Formula, Symmetry, System, Theory, Remark, Result
amorphous In-Zn-O with In:Zn = 1:1, -, "In atom (with a share of the trapped electrons; neighbours O at 2.05, 2.18 and 2.22 Å; nearest metal In at 2.95 Å; 3.88 Å from the defect) at interstitial H (charge -1; as a hydroxyl; nearest metals In at 2.6 Å, In at 2.6 Å, Zn at 2.7 Å, In at 2.7 Å and In at 2.9 Å)", HSE06 ΔSCF on r2SCAN geometries, "not checked against measurements; a learned potential made the glass; it may ionize in a larger cell; metals trap two of the electrons, and in HSE06 such forms are almost never as stable as charge +1; without the cell's charged background, about 0.2 eV higher per unit of positive charge", In 3d BE shift vs. mean In BE of the defect-free film -0.24 eV
non-crystalline In–Ga–Zn oxide with [In]:[Ga]:[Zn] = 10:1:1, -, hydroxyl's O at an O vacancy holding two H (charge +2), r2SCAN ΔSCF, a learned potential made the glass, "O 1s XPS BE shift variability between sites (1 SD, n = 4) 0.26 eV"
vapor-phase conversion of SiF4 and Al(CH3)3 into SiF3CH3 and Al(CH3)2F by exchange of ligands, -, -, transition-state theory with Eckart tunneling on ωB97M-V//ωB97X-D3(BJ), not checked against measurements, common logarithm of the high-pressure limiting rate coefficient in cm³ molecule⁻¹ s⁻¹ at 100 °C -18.4; common logarithm of the high-pressure limiting rate coefficient in cm³ molecule⁻¹ s⁻¹ at 200 °C -17.5; common logarithm of the high-pressure limiting rate coefficient in cm³ molecule⁻¹ s⁻¹ at 300 °C -16.9; common logarithm of the high-pressure limiting rate coefficient in cm³ molecule⁻¹ s⁻¹ at 400 °C -16.4
ZnTe, -, Sb at the Zn position (SbZn), DD-RSH-CAM, "spin-orbit coupling matters here, and is left out; a lower state may be missing; a charge may not be stable", (2-/3-) level relative to the valence band maximum 2.50 eV; (2-/3-) level's depth below the conduction band minimum 0.31 eV
gaseous MoO(CH3O)Cl3, -, -, ωB97X-D3(BJ), -, dipole moment 3.75 D
OH-terminated amorphous HfO2 (6.7 OH nm⁻²), -, "benzenethiol adsorbed, 10 Pa gas pressure, 1.19 nm² cell", transition-state theory on r2SCAN+rVV10, not checked against measurements; one patch of a glass that a learned potential made, "log10 θ_mol,eq (fractional, non-reactive) at 250 °C -4.2"
HfCuSiAs, P4/nmm, r2SCAN structure, HSE06 + Boltzmann transport with a constant relaxation time, the same calculation in r2SCAN missed its lab check on Hall coefficients for a constant mean free path; a component's sign depends on the scattering that is assumed; so anisotropic that a polycrystal's value can lie far from the mean, "ordinary Hall coefficient R0 at 295 K in a weak field parallel to a (negative for electron-like carriers) -3.57 ×10⁻¹⁰ m³/C; ordinary weak-field Hall coefficient at 295 K with the field along the c axis (negative for electron-like carriers) 4.54 ×10⁻¹⁰ m³/C; ordinary RH at 295 K (low-field limit, directional average, negative if electron-like) -0.868 ×10⁻¹⁰ m³/C"
gaseous HfCl3(OPh)⁻, -, "doublet, anion of: trichloro(phenoxo)hafnium", ωB97X-D3(BJ), -, Hf–Cl distance (center to ligand) 2.428 Å; R_Hf–O 1.983 Å; θ_min(Cl–Hf–Cl) 94 deg; largest Cl–Hf–Cl bond angle 146 deg; Cl-Hf-O bond angle (min.) 94 deg; maximum Cl–Hf–O valence angle 146 deg
amorphous Ga-Zn oxide (Ga:Zn = 1:2), -, "Ga atom (neighbours O at 1.80, 1.85, 1.86 and 1.87 Å; nearest metal Zn at 2.72 Å), defect-free, quenched sample 2", LAK ΔSCF on r2SCAN geometries, not checked against measurements; a learned potential made the glass, Ga 2p BE shift vs. mean Ga BE of the defect-free film -0.62 eV
gaseous SnF2Cl2, -, name: dichlorodifluorotin, binary-encounter-Bethe (BEB) theory on Hartree-Fock orbitals with an ωB97M-V threshold, not checked against measurements, "σ_ion (total, electron impact, 15 eV) 0.391 Å²; σ_ion (total, electron impact, 20 eV) 2.35 Å²; σ_ion (total, electron impact, 30 eV) 5.74 Å²; σ_ion (total, electron impact, 50 eV) 8.89 Å²; σ_ion (total, electron impact, 70 eV) 9.84 Å²; σ_ion (total, electron impact, 100 eV) 9.90 Å²"
non-crystalline In–Ga–Zn oxide with [In]:[Ga]:[Zn] = 3:1:2, -, "O atom (of a hydroxyl; neighbours Ga at 1.92 Å (which has 5 O), Zn at 2.07 Å (4 O), In at 2.52 Å (5 O); H at 0.992 Å; 0.99 Å from the defect) at interstitial H (charge +1; as a hydroxyl; nearest metals Zn at 2.3 Å, Ga at 2.4 Å, Zn at 2.7 Å, In at 2.8 Å and Ga at 2.9 Å)", r2SCAN ΔSCF, "a learned potential made the glass; without the cell's charged background, about 0.2 eV higher per unit of positive charge", O 1s BE shift vs. mean O BE of the defect-free film 1.47 eV
"Sc-substituted GaN in the layered hexagonal phase, kept flat, with Sc at 33.3% cation-site occupancy", -, "pinned to the wurtzite polymorph's (0001) surface mesh, biaxial in-plane strain of -3%, cation disorder from a single Ga32Sc16N48 SQS", r2SCAN+rVV10, -, "unit-cell volume per cation site 24.87 Å^3; axial ratio c/a 1.752; σin-plane, mean (+ tensile, − compressive) -15.9 GPa"